Computed values

## CsPt₅SnTe₂ (Cmmm)
r2SCAN results
incompressibility: 48 GPa